DFT results

compound & space group & theory & result \\
\hline
tetragonal BiGa₃Au₄La₂ & P4̄m2 & DFT-r2SCAN & Au–Ga nearest-neighbor distance 2.49 Å; Au–Bi nearest-neighbor distance 2.86 Å; La–Au nearest-neighbor distance 3.40 Å \\
tetragonal Ga₂Cu₄Ba & I4/mcm & DFT-r2SCAN & distance between nearest copper atoms 2.40 Å; Cu–Ga nearest-neighbor distance 2.53 Å; Ba–Cu nearest-neighbor distance 3.19 Å \\
orthorhombic IrNi₅ & Amm2 & DFT-r2SCAN & distance between nearest nickel atoms 2.44 Å; Ni–Ir nearest-neighbor distance 2.54 Å \\
Rb2InNpO6 & Fm-3m & DFT-r2SCAN & Np–O nearest-neighbor distance 2.02 Å; In–O nearest-neighbor distance 2.19 Å; Rb–O nearest-neighbor distance 2.98 Å \\
Sc6Ru7Al16 & Fm-3m & DFT-r2SCAN & Ru–Al nearest-neighbor distance 2.51 Å; Sc–Al nearest-neighbor distance 2.93 Å \\
tetragonal CoTa₂B₂ & P4/mbm & DFT-r2SCAN & distance between nearest boron atoms 1.80 Å; Co–B nearest-neighbor distance 2.36 Å; Ta–B nearest-neighbor distance 2.39 Å \\
orthorhombic NiSbAs & Pmn2₁ & DFT-r2SCAN & Ni–As nearest-neighbor distance 2.37 Å; Ni–Sb nearest-neighbor distance 2.52 Å \\
rhombohedral FrIF₆ & R3̄ & DFT-r2SCAN & I–F nearest-neighbor distance 2.00 Å; Fr–F nearest-neighbor distance 3.20 Å \\
hexagonal AlTaZrC & P6̄m2 & DFT-r2SCAN & Ta–C nearest-neighbor distance 2.19 Å; Zr–C nearest-neighbor distance 2.28 Å; Ta–Al nearest-neighbor distance 2.86 Å; Zr–Al nearest-neighbor distance 3.01 Å \\
orthorhombic IrRh₂Fe₂Y₂B₄ & Fmmm & DFT-r2SCAN & Rh–B nearest-neighbor distance 2.10 Å; Fe–B nearest-neighbor distance 2.13 Å; Ir–B nearest-neighbor distance 2.14 Å; Y–Rh nearest-neighbor distance 3.02 Å \\
monoclinic CoCaRbCl₅ & C2/c & r²SCAN+U+rVV10 & Co–Cl nearest-neighbor distance 2.28 Å; Ca–Cl nearest-neighbor distance 2.61 Å; Rb–Cl nearest-neighbor distance 3.14 Å \\
orthorhombic Al₈Rh₂Ti & Immm & DFT-r2SCAN & Rh–Al nearest-neighbor distance 2.55 Å; Ti–Al nearest-neighbor distance 2.66 Å; distance between nearest aluminum atoms 2.69 Å \\
orthorhombic Pt₅IrZr₂ & Pbam & DFT-r2SCAN & Zr–Ir nearest-neighbor distance 2.80 Å; Zr–Pt nearest-neighbor distance 2.80 Å; distance between nearest platinum atoms 2.82 Å \\
hexagonal Zn₃Fe₂Zr₃ & P6̄2m & DFT-r2SCAN & Fe–Zn nearest-neighbor distance 2.61 Å; Zr–Fe nearest-neighbor distance 2.70 Å \\
rhombohedral Ni₈LaCa₃ & R3m & DFT-r2SCAN & distance between nearest nickel atoms 2.51 Å; Ca–Ni nearest-neighbor distance 2.90 Å; La–Ni nearest-neighbor distance 2.97 Å \\
cubic AlZnLaCa & F4̄3m & DFT-r2SCAN & Ca–Al nearest-neighbor distance 3.25 Å; Ca–Zn nearest-neighbor distance 3.25 Å; La–Zn nearest-neighbor distance 3.25 Å \\
rhombohedral SnPd₄Mn₂Sb & R3̄m & DFT-r2SCAN & Mn–Pd nearest-neighbor distance 2.75 Å; Pd–Sn nearest-neighbor distance 2.77 Å; Pd–Sb nearest-neighbor distance 2.78 Å \\
orthorhombic Ag₅Pd₆Nb & Cmmm & DFT-r2SCAN & Nb–Pd nearest-neighbor distance 2.72 Å; Pd–Ag nearest-neighbor distance 2.75 Å \\
tetragonal MnNi₂Si & I4̄m2 & DFT-r2SCAN & Ni–Mn nearest-neighbor distance 2.50 Å; Ni–Si nearest-neighbor distance 2.50 Å \\
La5Sn2Si2 & Cmce & DFT-r2SCAN & distance between nearest silicon atoms 2.54 Å; La–Si nearest-neighbor distance 3.24 Å; La–Sn nearest-neighbor distance 3.29 Å \\
orthorhombic Cu₄BaAs₂ & Cmmm & DFT-r2SCAN & Cu–As nearest-neighbor distance 2.40 Å; Ba–As nearest-neighbor distance 3.44 Å \\
orthorhombic GaCoY₂ & Amm2 & DFT-r2SCAN & Co–Ga nearest-neighbor distance 2.57 Å; Y–Co nearest-neighbor distance 2.94 Å; Y–Ga nearest-neighbor distance 2.97 Å \\
monoclinic CeIBr₃ & C2/m & r²SCAN+rVV10 & Ce–Br nearest-neighbor distance 2.84 Å; Ce–I nearest-neighbor distance 2.90 Å \\
tetragonal Ag₂NdGe₂ & I4/mmm & DFT-r2SCAN & distance between nearest germanium atoms 2.43 Å; Ag–Ge nearest-neighbor distance 2.64 Å; Nd–Ge nearest-neighbor distance 3.26 Å \\